HSE06 hybrid DFT run on Ga dangling bond with three N back-bonds and added OH near the Si3N4 interface on the polar faces of GaN, depth 0.6 Å in the GaN, Ga-polar (0001) face against Si3N4, interface 1 (remark: one site in one model; the site was built around H, so may be tight; a lower structure may be missing; its depth differs with its charge; not checked against measurements) finished: passivation ΔE referenced to molecular O2 and H2, midgap Fermi level of GaN, negative if exothermic = -2.98 eV, H2O-based passivation reaction energy with 1/2 H2 by-product (negative if exothermic), Fermi energy at mid-gap of GaN = -0.37 eV